Computed values

[PBEsol+DMFT] NbGeO₄ [No. 65]: theoretical band gap = 0.00 eV